Within HISS, the (001) surface of FeZn₂ (Cmcm, orthorhombic) (10.5 Å film) (remark: doubtful: it includes the strain energy of another functional's geometry) is found to have a specific surface energy of 1.12 J/m².

Within r²SCAN+D3(BJ)-ATM, the (100) surface of NbPd₈ (I4/mmm, tetragonal) (8.2 Å film) (remark: doubtful: it includes the strain energy of another functional's geometry) is found to have a specific surface energy of 2.22 J/m².

The (110) surface of MgMo₄Ir₅ (P4/mmm, tetragonal) (7.8 Å film) was studied in LDA (remark: doubtful: it includes the strain energy of another functional's geometry), where its specific surface energy equals 3.55 J/m².

Within HSE06, the (001) surface of Pd₈GaTe₂ (P-1, triclinic) (12.7 Å film) (remark: doubtful: it includes the strain energy of another functional's geometry) is found to have a specific surface energy of 0.87 J/m².

The (010) surface of Zr₂S₃ (C2/m, monoclinic) (10.7 Å film) was studied in HSE06 (remark: doubtful: it includes the strain energy of another functional's geometry), where its specific surface energy equals 0.69 J/m².

The (110) surface of Y₂NiIn (P4/mmm, tetragonal) (12.0 Å film) was studied in PBEsol, where its specific surface energy equals 1.07 J/m².

The (100) surface of In5GaSb6 (C2) (13.7 Å film) was studied in r²SCAN+D4, where its specific surface energy equals 0.53 J/m².

Within r²SCAN, the (100) surface of Ba2HgAsBi (Cmc21) (7.2 Å film) is found to have a specific surface energy of 0.54 J/m².

The (110) surface of TiNbRu₂ (P4/mmm, tetragonal) (4.3 Å film) was studied in r²SCAN, where its specific surface energy equals 2.32 J/m².

Within HSE06, the (010) surface of Mg₃Zn₉Al₂ (Immm, orthorhombic) (9.5 Å film) (remark: doubtful: it includes the strain energy of another functional's geometry) is found to have a specific surface energy of 0.91 J/m².

Within PBEsol, the (100) surface of CaGa₂Sn (Pnma, orthorhombic) (10.7 Å film) is found to have a specific surface energy of 0.69 J/m².

Within PBEsol, the (001) surface of CrAu₈Ag₂ (P-1, triclinic) (15.1 Å film) (remark: not the ground state) is found to have a specific surface energy of 1.28 J/m².

The (110) surface of TiNb₂CN₂ (I4/mmm, tetragonal) (8.7 Å film) was studied in PBEsol, where its specific surface energy equals 1.62 J/m².

Within PBEsol, the (010) surface of Mg₂Au₃Cu (Cmmm, orthorhombic) (20.2 Å film) is found to have a specific surface energy of 1.06 J/m².

The (11-20) surface of La₂Pt₃NiIn₂ (P3m1, trigonal) (4.6 Å film) was studied in r²SCAN+rVV10 (remark: doubtful: it includes the strain energy of another functional's geometry), where its specific surface energy equals 1.20 J/m².

Within r²SCAN+SOC, the (100) surface of SrAgAl₂Si (Imm2, orthorhombic) (4.2 Å film) is found to have a specific surface energy of 1.00 J/m².

The (010) surface of TaNiGe (Pnma, orthorhombic) (7.5 Å film) was studied in PET-OMat-S (machine-learned potential), where its specific surface energy equals 2.18 J/m².

Within MS-B86bl, the (10-10) surface of HfPdAs (P-62m, hexagonal) (23.0 Å film) (remark: doubtful: it includes the strain energy of another functional's geometry) is found to have a specific surface energy of 1.61 J/m².

Within PBEsol, the (11-20) surface of YScSb₂ (P-3m1, trigonal) (12.6 Å film) is found to have a specific surface energy of 1.09 J/m².

The (100) surface of In2Ga3As2Sb3 (Imm2) (6.5 Å film) was studied in r²SCAN+D4+SOC (remark: doubtful: it includes the strain energy of another functional's geometry), where its specific surface energy equals 0.66 J/m².

Within HSE06, the (001) surface of PtCu₂ (I4₁/amd, tetragonal) (5.6 Å film) (remark: doubtful: it includes the strain energy of another functional's geometry) is found to have a specific surface energy of 1.72 J/m².

Within r²SCAN, the (001) surface of BaYBi (I4/mmm, tetragonal) (9.1 Å film) is found to have a specific surface energy of 0.26 J/m².

The (110) surface of HgSe (Pmn2₁, orthorhombic) (7.8 Å film) was studied in sX-LDA (remark: doubtful: it includes the strain energy of another functional's geometry), where its specific surface energy equals 0.10 J/m².

The (100) surface of Y5InTe4 (I4/m) (9.6 Å film) was studied in r²SCAN, where its specific surface energy equals 0.80 J/m².